Calculated properties

HSE06 on r2SCAN geometries predicts that an O atom (bonded to 4 In; 3.32 Å from the defect) at an O vacancy holding one H (charge +1; as H on metal; the missing O was bonded to 4 In; nearest metals In at 2.0 Å, In at 2.1 Å, In at 2.4 Å, In at 2.4 Å and In at 3.7 Å) in amorphous In2O3 (remark: such values missed their lab check; a learned potential made the glass) has a ¹⁷O quadrupole coupling constant (C_Q) of -1.26 MHz.